First-principles data

Crystal & System & Method & Remark & IR intensity per cell with the field normal to the surface [km/mol] \\
\hline
α-cristobalite SiO2(101) with 4.9 single silanols per nm² & band of the Si-O stretch of O bonded to Hf and Si (mixed with the Hf-O stretch of O bonded to Hf and Si; one mode per cell) at the reacting site after the step O-HfCl3* + H2S → O-HfCl2(SH)* + HCl (earlier: HfCl4 binds at O-H and loses Cl as HCl), 1.6 nm² cell & rev-vdW-DF2 & not checked against measurements; the product may have lower forms & 300 \\